DFT results

According to rev-vdW-DF2//r2SCAN+rVV10, tricarbonyl(trimethylenemethane)ruthenium adsorbed on model SiOCH: methylated a-SiO2, 2.8 Si-CH3 nm⁻², 1.4 OH nm⁻² (1.45 nm² cell) (remark: not checked against measurements; one patch of a glass that a learned potential made; the slab may have a lower form) has a molecular adsorption energy (negative if bound) of -0.55 eV.